Calculated properties

Sc<sub>2</sub>Se<sub>3</sub> (space group P2<sub>1</sub>/m) by PET-OMat-S (machine-learned potential) (remark: without LO-TO splitting) => top zone-centre optical mode 299 cm^-1
(100) La<sub>4</sub>Cu<sub>2</sub>O surface (space group I4/mmm), 7.4 Å film by HISS (remark: doubtful: it includes the strain energy of another functional's geometry) => surface energy γ 0.91 J m-2
(110) RbKBrI surface (space group P4/mmm), 6.9 Å film by MACE-MPA-0 (machine-learned potential) => surface energy γ 0.10 J m-2
FrAgSnCl<sub>6</sub> (space group P312) by r2SCAN => computed band gap 2.27 eV
TaGaOCl4 (space group No. 5), 2D form, 1L nanosheet by r2SCAN+rVV10 => ionization potential (IP) 7.16 eV
(010) FeAsTe surface (space group P2<sub>1</sub>/c), 6.0 Å film by HSEsol => computed smallest direct gap 1.352 eV
(100) NaAg<sub>2</sub>AsO<sub>4</sub> surface (space group I-42m), 7.4 Å film by LDA (remark: doubtful: it includes the strain energy of another functional's geometry) => surface energy γ 0.79 J m-2
WMo<sub>3</sub>Se<sub>3</sub>Te<sub>5</sub> (space group P1) by r2SCAN+rVV10 => unit cell dimension a 3.451 Å, b-axis lattice constant 5.978 Å, unit cell dimension c 14.24 Å